Calculated properties

RuTeCl (space group P-1), P-1 order with 54% unlike pairs by r²SCAN+rVV10 → energy of formation -0.4 eV per atom
Mn5Rh (space group Cmmm) by r2SCAN meta-GGA → net moment 0.0 μB per atom
Pd4Ge (space group P-1) by GGA-PBEsol → energy of formation -0.4 eV per atom
Rh2CoBi (space group I4/mmm), spins up-up-down by HSE06 hybrid DFT → net moment 0.2 μB per atom
Mg3Ni2PdGa3 (space group P-6) by GGA-PBEsol → volume 15 Å³ per atom
BaSn6 (space group Cmcm) by GGA-PBEsol → energy of formation -0.2 eV per atom
Rb2CaSe2O8 (space group R-3m) by GGA-PBEsol → calculated band gap 3.6 eV
B2 FeAl, +2% uniaxial strain along [110] by r²SCAN+SOC (remark: doubtful: the run may have ended in a false, metastable or unconverged electronic or spin state) → net moment 0.8 μB per atom
RuCo4 (space group I4/m) by GGA-PBEsol → density 10.42 g/cm³, mean distance to the nearest neighbour 2.455 Å, lattice constant a 5.544 Å, lattice constant c 3.492 Å, mean distance from the Ru site to its 12 nearest neighbours 2.481 Å
C18H12N2Se2 (space group P-1) by HSE06+D3(BJ) (remark: doubtful: it relaxed to a cell whose proportions differ from the given one's by over 8%) → calculated band gap 0.6 eV
CrVZrN3 (space group P3m1), +0.75% biaxial strain in the (0001) plane by DFT-LDA → calculated band gap 0.0 eV
Ga4Al2As3P3 (space group P3m1) by GGA-PBEsol (remark: doubtful) → static permittivity 13